First-principles data

initially clean Si(100)-p(2×2) with buckled dimers after adsorption of 10.2 Br atoms per nm², reaction Br(g) → Br(surface), 1.18 nm² surface cell
functional: r2SCAN+rVV10
remark: this method missed its lab check on metals; a rebuilt layer, which a real surface needn't reach
mean reaction energy (from zero up to this coverage): -3.09 eV

initially unpassivated copper (111) surface with iodine adsorbed to an areal density of 9.1 atoms/nm², reaction I(g) → I(surface), 0.66 nm² surface cell
functional: r2SCAN+rVV10
remark: this method missed its lab check; a rebuilt layer, which a real surface needn't reach
mean reaction energy (from zero up to this coverage): -2.38 eV

initially bare monoclinic HfO2(-111), after replacing 10.7 O per nm² by 2 F each, reaction O(surface) + 2 HF(g) → 2 F(surface) + H2O(g), 1.31 nm² cell
functional: rev-vdW-DF2//r2SCAN+rVV10
remark: not checked against measurements; a rebuilt layer, which a real surface needn't reach
mean reaction energy (from zero up to this coverage): -1.44 eV
mean reaction energy (from 6.9 per nm² up to this coverage): -1.08 eV